At the r²SCAN level, CaYSn2 (Amm2) shows a room-temperature resistivity of 49.5 μΩ cm. According to HSE06, orthorhombic Ga<sub>2</sub>BiAsO<sub>8</sub> (Cmmm) has a computed min. direct gap of 1.408 eV. According to HISS+SOC, trigonal BaPb<sub>2</sub>N<sub>2</sub> (P-3m1) has a computed min. direct gap of 1.406 eV. According to DD-r²SCANH, monoclinic Fr<sub>2</sub>Na<sub>3</sub>Cl<sub>5</sub> (C2/m) has a computed band gap of 7.80 eV. At the PBEsol+DMFT level, hexagonal WTiRu<sub>6</sub> (P-6m2) shows a largest screened d-shell local moment in the paramagnetic phase of 0.136 μ_B, a largest instantaneous d-shell magnetic moment of 1.570 μ_B and a quasiparticle mass renormalization of 1.172. According to PBEsol, tetragonal MgInAlSe<sub>4</sub> (I-4) ((110) in-plane biaxial strain of +1.5%, no out-of-plane cell relaxation) has a computed band gap of 1.75 eV. At the r²SCAN level, monoclinic ordered In<sub>0.75</sub>Al<sub>0.25</sub>As (Pm) shows a mean distance d<sub>avg</sub> of the 4 nearest atoms from the As site of 2.598 angstrom. According to HSE06, Cd3ZnIn2 (P4/mmm) has an enthalpy of formation of 0.04 eV/atom. According to PBEsol, TiRuNiZn (Pmmm) has a lowest optical-branch frequency at the BZ center (negative for an imaginary mode) of 150.4 cm^-1, an electron-phonon coupling parameter of 0.079 and an average distance an electron travels between collisions at 300 K of 27.14 nm. According to r²SCAN, hexagonal BaAg<sub>2</sub>Ga<sub>3</sub> (P6/mmm) has a density ρ of 7.254 g/cm^3, an average nearest-neighbor distance of 2.876 angstrom, a cell length a of 5.768 angstrom, a unit cell dimension c of 4.467 angstrom and a mean distance d<sub>avg</sub> of the 8 nearest atoms from the Ga site of 2.835 angstrom. At the PBEsol level, orthorhombic cesium calcium iodide (Cmcm) shows a lowest optical-branch frequency at the BZ center (negative for an imaginary mode) of 30.57 cm^-1, a direction-averaged optical dielectric constant of 3.717 and a zero-frequency electronic refractive index (directional average) of 1.928. At the LDA level, hexagonal Ga<sub>3</sub>NP<sub>2</sub> (P6<sub>3</sub>mc) (remark: doubtful: it includes the strain energy of another functional's geometry) shows an enthalpy of formation of -0.32 eV/atom.